DFT results

| formula | symmetry | theory | remark | formation energy per atom [eV atom⁻¹] |
|---|---|---|---|---|
| Ag2ZnPbTe4 | I-4, tetragonal | GGA-PBEsol | - | -0.11 |
| In5P2Sb3 | R3m, rhombohedral | rev-vdW-DF2 | doubtful: it includes the strain energy of another functional's geometry | -0.06 |
| Cs2P2S5O | Imm2, orthorhombic | r2SCAN meta-GGA | - | -1.12 |
| Sr2Zn3Al5 | P-4m2 | GGA-PBEsol | - | -0.25 |
| Ti3Sb | Pm-3m, cubic | DFT-LDA | - | -0.38 |
| CsAuF5 | C2/m, monoclinic | HSE06 hybrid DFT | - | -1.59 |
| Zn2SeTe | Pmn2_1, orthorhombic | PET-OMAD-S (machine-learned potential) | - | -0.52 |
| ZnCd2S2Se | P1, triclinic | r2SCAN meta-GGA | - | -0.72 |
| TiTaIr2 | Pm, monoclinic | HSE06 hybrid DFT | - | -0.88 |
| CsMgRhCl6 | P312, trigonal | DFT-LDA | doubtful: it includes the strain energy of another functional's geometry | -1.56 |
| Nb2Mo3N5 | P-6m2, hexagonal | optB88-vdW | doubtful: it includes the strain energy of another functional's geometry | -0.82 |
| Mg4BeCdTe6 | Cm, monoclinic | r2SCAN meta-GGA | - | -0.86 |